First-principles data

an isolated pair of neutral Xe and Lu atoms, lowest electronic state found, spin-unrestricted / scalar-relativistic r²SCAN / total spin squared ⟨S²⟩ at an interatomic distance of 0.4 Å: 1.76 / total spin squared ⟨S²⟩ at an interatomic distance of 0.45 Å: 1.75 / total spin squared ⟨S²⟩ at an interatomic distance of 0.5 Å: 0.75 / total spin squared ⟨S²⟩ at an interatomic distance of 0.6 Å: 0.75 / total spin squared ⟨S²⟩ at an interatomic distance of 0.7 Å: 0.75 / total spin squared ⟨S²⟩ at an interatomic distance of 0.8 Å: 0.75
pair of neutral Cl and Ni atoms in vacuum, spin-polarized (unrestricted), lowest state found / scalar-relativistic r²SCAN / total spin squared ⟨S²⟩ at an interatomic distance of 0.2 Å: 0.75 / total spin squared ⟨S²⟩ at an interatomic distance of 0.25 Å: 0.75 / total spin squared ⟨S²⟩ at an interatomic distance of 0.3 Å: 3.76 / total spin squared ⟨S²⟩ at an interatomic distance of 0.35 Å: 0.76 / total spin squared ⟨S²⟩ at an interatomic distance of 0.4 Å: 0.76 / total spin squared ⟨S²⟩ at an interatomic distance of 0.45 Å: 0.76
pair of neutral Be and Hg atoms in vacuum, spin-polarized (unrestricted), lowest state found / scalar-relativistic r²SCAN / total spin squared ⟨S²⟩ at an interatomic distance of 1.6 Å: 0.00 / total spin squared ⟨S²⟩ at an interatomic distance of 1.8 Å: 0.00 / total spin squared ⟨S²⟩ at an interatomic distance of 2 Å: 0.00 / total spin squared ⟨S²⟩ at an interatomic distance of 2.2 Å: 0.00 / total spin squared ⟨S²⟩ at an interatomic distance of 2.4 Å: 0.00 / total spin squared ⟨S²⟩ at an interatomic distance of 2.6 Å: 0.00
pair of neutral Ni and Y atoms in vacuum, spin-polarized (unrestricted), lowest state found / scalar-relativistic r²SCAN / total spin squared ⟨S²⟩ at an interatomic distance of 0.25 Å: 0.75 / total spin squared ⟨S²⟩ at an interatomic distance of 0.3 Å: 0.76 / total spin squared ⟨S²⟩ at an interatomic distance of 0.35 Å: 0.76 / total spin squared ⟨S²⟩ at an interatomic distance of 0.4 Å: 0.76 / total spin squared ⟨S²⟩ at an interatomic distance of 0.45 Å: 0.75 / total spin squared ⟨S²⟩ at an interatomic distance of 0.5 Å: 0.75
pair of neutral Na and Cl atoms in vacuum, spin-polarized (unrestricted), lowest state found / scalar-relativistic r²SCAN / total spin squared ⟨S²⟩ at an interatomic distance of 0.125 Å: 1.00 / total spin squared ⟨S²⟩ at an interatomic distance of 0.15 Å: 1.00 / total spin squared ⟨S²⟩ at an interatomic distance of 0.2 Å: 1.00 / total spin squared ⟨S²⟩ at an interatomic distance of 0.25 Å: 1.00 / total spin squared ⟨S²⟩ at an interatomic distance of 0.3 Å: 1.00 / total spin squared ⟨S²⟩ at an interatomic distance of 0.35 Å: 6.00
an isolated pair of neutral Ag and Hf atoms, lowest electronic state found, spin-unrestricted / scalar-relativistic r²SCAN / total spin squared ⟨S²⟩ at an interatomic distance of 0.4 Å: 3.76 / total spin squared ⟨S²⟩ at an interatomic distance of 0.45 Å: 8.76 / total spin squared ⟨S²⟩ at an interatomic distance of 0.5 Å: 8.76 / total spin squared ⟨S²⟩ at an interatomic distance of 0.6 Å: 8.75 / total spin squared ⟨S²⟩ at an interatomic distance of 0.7 Å: 8.75 / total spin squared ⟨S²⟩ at an interatomic distance of 0.8 Å: 3.79
pair of neutral Ne and Na atoms in vacuum, spin-polarized (unrestricted), lowest state found / scalar-relativistic r²SCAN / total spin squared ⟨S²⟩ at an interatomic distance of 0.1 Å: 3.75 / total spin squared ⟨S²⟩ at an interatomic distance of 0.125 Å: 0.76 / total spin squared ⟨S²⟩ at an interatomic distance of 0.15 Å: 0.75 / total spin squared ⟨S²⟩ at an interatomic distance of 0.2 Å: 0.75 / total spin squared ⟨S²⟩ at an interatomic distance of 0.25 Å: 3.78 / total spin squared ⟨S²⟩ at an interatomic distance of 0.3 Å: 3.75
pair of neutral O and Y atoms in vacuum, spin-polarized (unrestricted), lowest state found / scalar-relativistic r²SCAN / total spin squared ⟨S²⟩ at an interatomic distance of 0.15 Å: 0.75 / total spin squared ⟨S²⟩ at an interatomic distance of 0.2 Å: 0.75 / total spin squared ⟨S²⟩ at an interatomic distance of 0.25 Å: 3.75 / total spin squared ⟨S²⟩ at an interatomic distance of 0.3 Å: 3.75 / total spin squared ⟨S²⟩ at an interatomic distance of 0.35 Å: 3.76 / total spin squared ⟨S²⟩ at an interatomic distance of 0.4 Å: 3.76
pair of neutral Ge and Pt atoms in vacuum, spin-polarized (unrestricted), lowest state found / scalar-relativistic r²SCAN / total spin squared ⟨S²⟩ at an interatomic distance of 0.35 Å: 2.01 / total spin squared ⟨S²⟩ at an interatomic distance of 0.4 Å: 2.01 / total spin squared ⟨S²⟩ at an interatomic distance of 0.45 Å: 2.03 / total spin squared ⟨S²⟩ at an interatomic distance of 0.5 Å: 2.02 / total spin squared ⟨S²⟩ at an interatomic distance of 0.6 Å: 2.01 / total spin squared ⟨S²⟩ at an interatomic distance of 0.7 Å: 2.01
pair of neutral He and Au atoms in vacuum, spin-polarized (unrestricted), lowest state found / scalar-relativistic r²SCAN / total spin squared ⟨S²⟩ at an interatomic distance of 0.35 Å: 0.75 / total spin squared ⟨S²⟩ at an interatomic distance of 0.4 Å: 0.75 / total spin squared ⟨S²⟩ at an interatomic distance of 0.45 Å: 0.75 / total spin squared ⟨S²⟩ at an interatomic distance of 0.5 Å: 0.75 / total spin squared ⟨S²⟩ at an interatomic distance of 0.6 Å: 0.75 / total spin squared ⟨S²⟩ at an interatomic distance of 0.7 Å: 0.75
pair of neutral S and Zn atoms in vacuum, spin-polarized (unrestricted), lowest state found / scalar-relativistic r²SCAN / total spin squared ⟨S²⟩ at an interatomic distance of 0.5 Å: 0.00 / total spin squared ⟨S²⟩ at an interatomic distance of 0.6 Å: 0.00 / total spin squared ⟨S²⟩ at an interatomic distance of 0.7 Å: 0.00 / total spin squared ⟨S²⟩ at an interatomic distance of 0.8 Å: 0.00 / total spin squared ⟨S²⟩ at an interatomic distance of 0.9 Å: 0.00 / total spin squared ⟨S²⟩ at an interatomic distance of 1 Å: 0.00
an isolated pair of neutral Na and Ca atoms, lowest electronic state found, spin-unrestricted / scalar-relativistic r²SCAN / total spin squared ⟨S²⟩ at an interatomic distance of 1.5 Å: 0.87 / total spin squared ⟨S²⟩ at an interatomic distance of 1.6 Å: 0.87 / total spin squared ⟨S²⟩ at an interatomic distance of 1.8 Å: 0.89 / total spin squared ⟨S²⟩ at an interatomic distance of 2 Å: 0.91 / total spin squared ⟨S²⟩ at an interatomic distance of 2.2 Å: 0.93 / total spin squared ⟨S²⟩ at an interatomic distance of 2.4 Å: 0.94